DFT results

We ran PET-OMat-S (machine-learned potential) on the neutral I vacancy in demicheleite-(I) (BiSI) [Pnma, orthorhombic] (24-atom cell, μi = μi(pure element)) (remark: doubtful: it relaxed to a cell whose proportions differ from the given one's by over 8%) and found that its ΔEf is 1.6 eV.
We ran PBE+D3(BJ) on a neutral native Se interstitial in ordered GaSe0.875S0.125 [P3m1, trigonal] (48-atom cell, μi = μi(pure element)) and found that its ΔEf is 1.6 eV.
When a neutral native Te interstitial in ReMoS3Te [P3m1, trigonal] (24-atom cell, μi = μi(pure element)) is calculated with PBE+D3(BJ), the ΔEf is 3.2 eV.
We ran DFT (r2SCAN) on a neutral native As interstitial in ordered Ga0.8Al0.2As [Cm, monoclinic] (30-atom cell, μi = μi(pure element)) (remark: doubtful: it includes the strain energy of another functional's geometry) and found that its ΔEf is 3.2 eV.
When the neutral Te vacancy (next to 3 Ag and 1 In) in InAgTe2 [R3m, rhombohedral] (28-atom cell, μi = μi(pure element)) is calculated with PET-OMAD-S (machine-learned potential), the ΔEf is 1.1 eV.
We ran DFT (r2SCAN) on a neutral native O interstitial in V3NaO8 [P21/m, monoclinic] (48-atom cell, μi = μi(pure element)) (remark: doubtful: it includes the strain energy of another functional's geometry) and found that its ΔEf is 1.0 eV.
We ran DFT (PBE) on a neutral native Hf interstitial in ordered Hf0.75Zr0.25O2 [P-42m, tetragonal] (24-atom cell, μi = μi(pure element)) (remark: doubtful) and found that its ΔEf is 4.0 eV.
We ran PBE+D3(BJ) on the neutral S vacancy in WNbS2Se2 [P-6m2, hexagonal] (24-atom cell, μi = μi(pure element)) and found that its ΔEf is 4.0 eV.
When a neutral Cd vacancy (site 4 of 4) in Cd4Hg2STe5 [P3m1] (36-atom cell, from the pure elements) is calculated with WC (remark: doubtful: it includes the strain energy of another functional's geometry), the ΔEf is 3.0 eV.
We ran DFT (r2SCAN) on a neutral native C interstitial in Nb3CN2 [Amm2, orthorhombic] (30-atom cell, μi = μi(pure element)) and found that its ΔEf is 2.9 eV.
When the neutral O interstitial in MoN [P63/mmc, hexagonal] ((0001) biaxial strain ε = -0.8%, 32-atom cell, Mo-rich limit) is calculated with DFT (LDA) (remark: doubtful: it includes the strain energy of another functional's geometry), the ΔEf is 2.5 eV.
We ran DFT (PBEsol) on the neutral Ta vacancy in VTa2 [I4/mmm, tetragonal] (Ta-rich environment, 27 atoms per supercell) and found that its ΔEf is 3.3 eV.
We ran PET-OMAD-S (machine-learned potential) on a neutral B interstitial in Hf5CN4 [R-3m] (30-atom cell, from the pure elements) and found that its ΔEf is 4.4 eV.
We ran DFT (LDA) on a neutral O interstitial in Ba2IrO4 [I4/mmm] (35-atom cell, from the pure elements) and found that its ΔEf is 0.6 eV.
When a neutral Nb-on-W antisite in NbWS4 [P-6m2] (24-atom cell, from the pure elements) is calculated with vdW-DF-C09 (remark: doubtful: it includes the strain energy of another functional's geometry), the ΔEf is -0.8 eV.
When the neutral Ba vacancy in TiNbBa2O6 [P4/mmm, tetragonal] (30-atom cell, μi = μi(pure element)) is calculated with DFT (PBEsol), the ΔEf is 4.0 eV.
When neutral antisite Sb on the Te sublattice (site 3 of 9) in a sheet of Bi2Sb4Te9 (30-atom cell, μi = μi(pure element)) is calculated with DFT (r2SCAN), the ΔEf is 1.2 eV.
When a neutral Nb vacancy (site 1 of 2) in HfNb3C4 [R-3m] (32-atom cell, from the pure elements) is calculated with DFT (r2SCAN) (remark: doubtful: it includes the strain energy of another functional's geometry), the ΔEf is 5.7 eV.
We ran r2SCAN+D3(BJ)-ATM on a neutral native La interstitial in In9MgLa2 [P-3m1, trigonal] (36-atom cell, μi = μi(pure element)) (remark: doubtful: it includes the strain energy of another functional's geometry) and found that its ΔEf is -2.1 eV.
We ran PBEsol+D3 on a neutral native P interstitial in CdNaP [P63mc, hexagonal] (24-atom cell, μi = μi(pure element)) (remark: doubtful: it includes the strain energy of another functional's geometry) and found that its ΔEf is 0.9 eV.
When the neutral In vacancy in ordered In0.5Ga0.25Al0.25As [P-42m, tetragonal] (32-atom cell, μi = μi(pure element)) is calculated with DFT (PBE), the ΔEf is 3.2 eV.
We ran MACE-MPA-0 (machine-learned potential) on a neutral native Si interstitial in ordered Ge0.125Si0.875 [Amm2, orthorhombic] (Si-rich environment, 32 atoms per supercell) and found that its ΔEf is 2.8 eV.
We ran BLYP on neutral antisite P on the Sb sublattice in ordered In0.5Ga0.5P0.5Sb0.5 [Pmm2, orthorhombic] (32-atom cell, μi = μi(pure element)) (remark: doubtful: it includes the strain energy of another functional's geometry) and found that its ΔEf is -1.0 eV.
We ran PET-OMat-S+D3(BJ) (machine-learned potential) on a neutral native Al interstitial in AlSb [Cmc21, orthorhombic] ((10-10) biaxial strain ε = -1%, 32-atom cell, Sb-rich limit) and found that its ΔEf is 1.9 eV.
We ran PET-MAD-S 1.6 (machine-learned potential) on the neutral Ge vacancy in Hf2Ge [I4/mcm, tetragonal] (Ge-rich environment, 24 atoms per supercell) and found that its ΔEf is 2.9 eV.
We ran MACE-MPA-0+D3(BJ) (machine-learned potential) on the neutral H interstitial in ordered GaSe0.75S0.25 [P3m1, trigonal] (+2% biaxial (0001) strain, 32-atom supercell, elemental reference states) and found that its ΔEf is 0.6 eV.
We ran DFT (PBEsol) on the neutral H interstitial in Al12W [Im-3, cubic] (Al-rich environment, 26 atoms per supercell) and found that its ΔEf is 0.2 eV.
When a neutral Ti-on-Pb antisite (site 2 of 2) in Pb2SnTiO6 [R3m] (30-atom cell, from the pure elements) is calculated with revPBE, the ΔEf is -0.9 eV.
We ran PET-MAD-S 1.6 (machine-learned potential) on a neutral Au-on-Sn antisite in AuCdSn2 [P-3m1] (36-atom cell, from the pure elements) and found that its ΔEf is 0.1 eV.
When the neutral O vacancy (next to 2 Ta) in ordered KTa0.5Nb0.5O3 [P4/mmm, tetragonal] (30-atom cell, μi = μi(pure element)) is calculated with DFT (PBE) (remark: doubtful: it includes the strain energy of another functional's geometry), the ΔEf is 5.7 eV.
We ran SevenNet-l3i5 (machine-learned potential) on the neutral Al vacancy (site 1 of 3) in ZrGa2-type Al2Ti (Ti-rich environment, 36 atoms per supercell) and found that its ΔEf is 1.0 eV.
When a neutral N vacancy in ZrNbN2 [P-6m2] (36-atom cell, from the pure elements) is calculated with PET-OMat-S (machine-learned potential), the ΔEf is 2.6 eV.